DFT results

According to SevenNet-0 (machine-learned potential), a (110)-oriented surface of MgZrRuRh in F$\bar{4}$3m, No. 216 (4.5 Å thick) has a γ$_{surf}$ of 1.58 J m-2.

According to LDA, a (11$\bar{2}$0)-oriented surface of ordered Zr$_{0.75}$Ti$_{0.25}$As in P3m1, No. 156 (7.5 Å thick) (remark: doubtful: it includes the strain energy of another functional's geometry) has a γ$_{surf}$ of 1.67 J m-2.

According to GGA-PBEsol, a (100)-oriented surface of Ga$_{4}$AlN$_{3}$P$_{2}$ in C2, No. 5 (15.4 Å thick) has a γ$_{surf}$ of 1.99 J m-2.

According to GGA-PBEsol, a (010)-oriented surface of Ta$_{2}$NbW$_{3}$ in Cmmm, No. 65 (6.8 Å thick) has a γ$_{surf}$ of 3.17 J m-2.

According to HSE06, a (100)-oriented surface of MnCo$_{5}$Zn$_{2}$ in I4/mmm, No. 139 (8.0 Å thick) (remark: doubtful: it includes the strain energy of another functional's geometry) has a γ$_{surf}$ of 1.45 J m-2.

According to r2SCAN+SOC, a (11$\bar{2}$0)-oriented surface of BaZrP$_{2}$ in R$\bar{3}$m, No. 166 (3.9 Å thick) (remark: doubtful: it includes the strain energy of another functional's geometry) has a γ$_{surf}$ of 0.61 J m-2.

At the GGA-PBEsol level, a (0001)-oriented surface of Ti$_{3}$W$_{4}$ in R$\bar{3}$m, No. 166 (6.3 Å thick) shows a γ$_{surf}$ of 3.48 J m-2.

According to GGA-PBEsol, a (100)-oriented surface of Pt$_{4}$Pd$_{3}$Sb in I4/mmm, No. 139 (4.0 Å thick) has a γ$_{surf}$ of 1.81 J m-2.

According to r²SCAN, the (101) surface of Ti5Te4 in I4/m (10.3 Å film) has a γ$_{surf}$ of 1.19 J m-2.

At the PET-OMat-S (machine-learned potential) level, a (10$\bar{1}$0)-oriented surface of Nb$_{2}$Ni$_{3}$Si in P6$_{3}$/mmc, No. 194 (8.3 Å thick) shows a γ$_{surf}$ of 2.33 J m-2.

At the r²SCAN level, the (010) surface of Y6Zn5Al in Cmmm (7.5 Å film) shows a γ$_{surf}$ of 1.14 J m-2.

According to LDA, the (100) surface of Ta2NbSi2 in P4/mbm (10.0 Å film) (remark: doubtful: it includes the strain energy of another functional's geometry) has a γ$_{surf}$ of 2.92 J m-2.